At the r2SCAN level, interstitial H near the interface of HfO2/SiO2 on Si(110) (2.3 Å into the amorphous HfO2 from interface 3, the second interface of SiO2 with HfO2, bonded to 1 O at charge +1, bonded to 3 Hf at charge -1) (remark: one site in one model; one charge is only metastable; its depth differs with its charge; the same calculation in HSE06 missed its lab check) shows a Fermi energy relative to the Si VBM at which charge states +1 and 0 are equally stable of 2.53 eV and a Fermi energy relative to the Si VBM at which charge states +1 and -1 are equally stable of 0.92 eV.

According to r2SCAN, a Si-site vacancy near SiO2 on Si(001), model #3 (2.0 Å into the Si from interface 2, at a site bonded to 4 Si) (remark: one site in one model; one charge is only metastable; a nearby site is lower; a lower state of another sort isn't counted; the defect moves or rebonds away from this site; includes a wider rearrangement of the stack; not converged with the cell's size; the same calculation in HSE06 missed its lab check) has a Fermi energy relative to the Si VBM at which charge states +2 and 0 are equally stable of -0.86 eV.

According to r2SCAN, a Si dangling bond (backed by three Si) near the interface of ZrO2/SiO2 on Si(001) (0.7 Å into the Si from interface 4, the lower (001) face of Si against SiO2) (remark: one site in one model; the same calculation in HSE06 failed its lab check) has a Fermi energy relative to the Si VBM at which charge states 0 and -1 are equally stable of 0.54 eV.

At the r2SCAN level, H interstitial near the Si(001) interface with Si3N4 (d = 8.5 Å into Si from interface 1, 2-fold Si coordination for q = +1, 1-fold for q = -1) (remark: one site in one model; the same calculation in HSE06 missed its lab check) shows a Fermi energy relative to the Si VBM at which charge states +1 and -1 are equally stable of 0.62 eV.

At the HSE06 level, H interstitial near the Si(001) interface with Si4O5N2 (d = 0.5 Å from interface 1 into a-Si4O5N2, bonding: 1 Si (q = +1), 1 Si (q = -1)) (remark: one site in one model; includes a wider rearrangement of the stack; not converged with the cell's size; this method missed its lab check) shows a Fermi energy relative to the Si VBM at which charge states +1 and -1 are equally stable of 0.52 eV, an E_CBM(Si) − ε(+1/-1) of 0.60 eV, a (+1/-1) charge transition level above the a-Si4O5N2 VBM of 3.00 eV and a CTL (+1/-1) depth below the a-Si4O5N2 CBM of 3.00 eV.

At the HSE06 level, an O vacancy near the interface of HfO2 on Si(001) (6.5 Å into the amorphous HfO2 from interface 1, the upper (001) face of Si against HfO2, at a site bonded to 3 Hf) (remark: one site in one model; a lower structure may be missing; this method missed its lab check) shows a Fermi energy relative to the Si VBM at which charge states +2 and +1 are equally stable of 0.87 eV, an E_CBM(Si) − ε(+2/+1) of 0.26 eV, a (+2/+1) charge transition level above the a-HfO2 VBM of 3.26 eV and a CTL (+2/+1) depth below the a-HfO2 CBM of 2.29 eV.